First-principles data

NiPaIrO6 [P42nm] by r²SCAN+U → ΔE_f -2.10 eV/atom
ScPaSe4 [C2/m] by r²SCAN+rVV10 → ΔE_f -1.67 eV/atom
CoIrAs6 [C2/m] by DFT (r2SCAN) → ΔE_f -0.38 eV/atom
NaTlFeBr5 [C2/c] by r²SCAN+U+rVV10 → ΔE_f -0.97 eV/atom
Li4V5O10 [P1] by r²SCAN+U → ΔE_f -2.45 eV/atom
yttrium thiophosphate (YPS4) [P21/c] by r²SCAN+rVV10 → ΔE_f -1.22 eV/atom
FrMgGaF6 [Imma] by DFT (r2SCAN) → ΔE_f -3.31 eV/atom
La2MgCo2 [P4/mbm] by DFT (r2SCAN) → ΔE_f 0.04 eV/atom
Ba2NiRuO6 [P63/mmc] by r²SCAN+U → ΔE_f -2.04 eV/atom
BaNi2Ge2 [Cmcm] by DFT (r2SCAN) → ΔE_f -0.52 eV/atom
RaBe2N2 [I4/mcm] by DFT (r2SCAN) → ΔE_f -1.04 eV/atom
CoOs(NH3)6(SCN)6 [P-1] by r²SCAN+rVV10 → ΔE_f -0.15 eV/atom
KNaMnBr4 [P21/m] by r²SCAN+U+rVV10 → ΔE_f -1.57 eV/atom
V2Pd4Cu3 [C2/m] by DFT (r2SCAN) → ΔE_f -0.18 eV/atom
LaCuPuS4 [P-1] by DFT (r2SCAN) → ΔE_f -1.74 eV/atom
BaPt2Zn2 [I4/mmm] by DFT (r2SCAN) → ΔE_f -0.71 eV/atom